According to r²SCAN, AgTe$_2$ (C2) has a volume per atom of 34.5 A^3/atom.

According to r2SCAN+rVV10, YSeS (P21/c) has a lowest of the three principal plasma energies of 0.86 eV, a solar absorptance of a flat surface of 59 %, a plasmonic FOM (−Re ε/Im ε) at 633 nm of 0.14, a reflectivity R(λ = 633 nm) of 52 %, a luminous transmittance in daylight (10 nm film) of 46 % and an absolute reflectance anisotropy between polarizations at 633 nm of 39 points.

At the r²SCAN level, Sr2SnGeO6 (I4/m) shows a hole effective mass in the heaviest direction of 2.68 m₀, an energy separation between the highest and second-highest valence bands at the VBM k-point of 0.00 eV, a minimum interband spacing to the next-higher band over near-edge electron states of 4.07 eV, a minimum splitting between the top two valence bands near the VBM of 0.00 eV, a magnitude of the exchange splitting of the conduction band edge of 0.00 eV and a depth of the highest opposite-spin valence state below the valence band maximum of 0.00 eV.

According to r²SCAN, TiGeO$_4$ (I$\bar{4}$m2) has an E$_{form}$ of -2.52 eV/atom.

At the r²SCAN level, Ag$_2$PdY$_2$La (P4/mmm) shows a ρ of 7.34 g cm⁻³, a ΔE vs. competing phases of 20 meV atom⁻¹, a cohesive energy E$_c$ of 4.15 eV/atom and a DOS(E$_F$) of 0.74 per eV per atom.

According to HSE06, rubidium auride (Cmcm) has a calculated E$_g$^dir of 0.29 eV.

At the r²SCAN level, LiKTe (P4/nmm) shows an E$_{form}$ of -1.27 eV/atom.

According to r²SCAN, LaTlSe$_4$ (P4/n) has a calculated band gap of 1.10 eV.